Computed values

Within LDA, Pb2AlNbO6 [P4/mmm] (+1% biaxial strain in the (001) plane) is found to have a (001) out-of-plane strain of -0.757 %.

Zr2GeSiO8 [I-4] (-2% biaxial strain in the (001) plane) was studied in PBEsol, where its (001) out-of-plane strain equals 1.874 %.

Within PBE, Hf3ZrO8 [I-42m] (+2% biaxial strain in the (001) plane) is found to have a (001) out-of-plane strain of -0.725 %.

Within PBE, HfWTe8 [P422, no. 89] (-1.5% biaxial strain in the (001) plane) is found to have a (001) out-of-plane strain of 0.336 %.

Within PBEsol, anatase HfO2 [I41/amd] (+0.5% biaxial strain in the (001) plane) is found to have a (001) out-of-plane strain of -0.625 %.

Pb3S2Se [I4/mmm, no. 139] (+0.5% biaxial strain in the (001) plane) was studied in PBEsol, where its (001) out-of-plane strain equals -0.099 %.

Within PBEsol, ordered SrHf0.5Ti0.5O3 [I4/m, no. 87] (-0.5% biaxial strain in the (001) plane) is found to have a (001) out-of-plane strain of 0.298 %.

Within PBEsol, TbTe2 [P4/nmm] (+2.25% biaxial strain in the (001) plane) is found to have a (001) out-of-plane strain of -1.434 %.

Within PBE, Ca3Cu2O4Cl2 [I4/mmm, no. 139] (-0.5% biaxial strain in the (001) plane) is found to have a (001) out-of-plane strain of 1.060 %.

ordered Cd0.5Zn0.5C2N2S2 [I-4, no. 82] (+2.4% biaxial strain in the (001) plane) was studied in PBEsol, where its (001) out-of-plane strain equals -4.340 %.

Within PBEsol, ZrCuPb2 [P4/nmm] (+2.4% biaxial strain in the (001) plane) is found to have a (001) out-of-plane strain of -2.397 %.

cuprostibite (Cu2Sb) (+1.5% biaxial strain in the (001) plane) was studied in PBE, where its (001) out-of-plane strain equals -1.334 %.

SnCO4 [I-4, no. 82] (-2.4% biaxial strain in the (001) plane) was studied in PBE, where its (001) out-of-plane strain equals 3.632 %.

Within PBEsol, HfZrSi2O8 [I-4m2] (+3% biaxial strain in the (001) plane) is found to have a (001) out-of-plane strain of -1.653 %.

Within PBE, Ba2TiTaO6 [P4/mmm, no. 123] (-0.75% biaxial strain in the (001) plane) is found to have a (001) out-of-plane strain of 0.514 %.

La2FeCoSi2 [P-4m2, no. 115] (-1.5% biaxial strain in the (001) plane) was studied in PBEsol, where its (001) out-of-plane strain equals 1.667 %.

ordered Ca0.5Sr0.5TiO3 [P4mm, no. 99] (+1.5% biaxial strain in the (001) plane) was studied in PBE, where its (001) out-of-plane strain equals -2.102 %.

Within PBE, ordered Ge0.5Si0.5O2 [I-4, no. 82] (+0.75% biaxial strain in the (001) plane) is found to have a (001) out-of-plane strain of -0.523 %.

ZrMoC2 [P4/mmm, no. 123] (+1.5% biaxial strain in the (001) plane) was studied in r²SCAN, where its (001) out-of-plane strain equals -0.549 %.

ordered Ba0.5Sr0.5Hf0.5Ti0.5O3 [P4/nmm, no. 129] (-1.5% biaxial strain in the (001) plane) was studied in PBEsol, where its (001) out-of-plane strain equals 0.830 %.

tetragonal ZrAl3 (-1% biaxial strain in the (001) plane) was studied in PBEsol, where its (001) out-of-plane strain equals 0.430 %.

Within PBEsol, W3MoO12 [I4mm] (-0.5% biaxial strain in the (001) plane) is found to have a (001) out-of-plane strain of 0.462 %.

anatase-type ZrO2 [I41/amd] (+1.5% biaxial strain in the (001) plane) was studied in PBEsol, where its (001) out-of-plane strain equals -1.865 %.

Within PBEsol, GeSi3 [P-4m2] (-3% biaxial strain in the (001) plane) is found to have a (001) out-of-plane strain of 2.378 %.

ordered Ge2.5Si0.5N4 [I-4, no. 82] (+3% biaxial strain in the (001) plane) was studied in PBE, where its (001) out-of-plane strain equals -3.087 %.

Within PBE, ordered Ni3Ge0.5Si0.5 [P4/mmm, no. 123] (-3% biaxial strain in the (001) plane) is found to have a (001) out-of-plane strain of 3.036 %.

Within PBEsol, In2GaAs3 [I-4m2, no. 119] (+3% biaxial strain in the (001) plane) is found to have a (001) out-of-plane strain of -3.292 %.

Within PBE, cristobalite-type BPO4 (-2% biaxial strain in the (001) plane) is found to have a (001) out-of-plane strain of 1.115 %.

AgSnF6 [P-1] (+3% biaxial strain in the (001) plane) was studied in LDA, where its (001) out-of-plane strain equals -2.855 %.

orthorhombic PbF2 (+3.6% biaxial strain in the (001) plane) was studied in PBEsol, where its (001) out-of-plane strain equals -3.015 %.

Within r²SCAN, defect chalcopyrite HgGa2Se4 (+2% biaxial strain in the (001) plane) is found to have a (001) out-of-plane strain of -2.322 %.

BaSrAl7Ge [P4mm, no. 99] (+2% biaxial strain in the (001) plane) was studied in PBE, where its (001) out-of-plane strain equals -1.410 %.